Simulation summary

Within DD-RSH-CAM, Zn on Ga's site in zinc-blende GaP (F-43m) is found to have a distance from the Zn atom to its nearest neighbour, P (charge -1) of 2.36 Å and a displacement of the Zn atom from the lattice site (charge -1) of 0.01 Å.